We ran HSE06-D3(BJ)//r2SCAN+rVV10 on the etch reaction 1/2 Y2O3(s) + 3 HCl(g) + 2 CO(g) → YCl3(CO)2(g) + 1.5 H2O(g) of bulk crystalline Y2O3 [Ia-3] (remark: only r2SCAN+rVV10 has a lab check's verdict) and found that its overall energy of reaction per atom etched is 0.05 eV.